When TcFe$_{2}$Br$_{8}$ [C2/m, monoclinic] is calculated with r2SCAN+U+rVV10, the mean Bader charge (Fe) is 1.20 e, the mean Bader charge (Tc) is 1.39 e and the mean Bader charge (Br) is -0.47 e.
We ran r2SCAN+rVV10 on C$_{13}$H$_{12}$Cl$_{3}$N$_{3}$Zn [P$\bar{1}$, triclinic] and found that its mean Bader charge (N) is -1.29 e, its mean Bader charge (H) is 0.25 e, its mean Bader charge (Zn) is 1.17 e, its mean Bader charge (C) is 0.14 e and its mean Bader charge (Cl) is -0.69 e.
When In$_{5}$IrLa [P4/mmm, tetragonal] is calculated with r2SCAN meta-GGA, the mean Bader charge (La) is 1.25 e, the mean Bader charge (Ir) is -1.37 e and the mean Bader charge (In) is 0.02 e.
When C$_{32}$H$_{28}$Cl$_{2}$CuN$_{4}$O$_{2}$ [P$\bar{1}$, triclinic] is calculated with r2SCAN+rVV10, the mean Bader charge (N) is -1.30 e, the mean Bader charge (H) is 0.07 e, the mean Bader charge (Cu) is 1.08 e, the mean Bader charge (C) is 0.19 e, the mean Bader charge (O) is -1.20 e and the mean Bader charge (Cl) is -0.65 e.